Computed values

Calculations on tetragonal Sr2CaNBi (space group P4/mmm) with SevenNet-0+D3(BJ) (machine-learned potential) yield a formation energy from the elements of -0.99 eV atom⁻¹.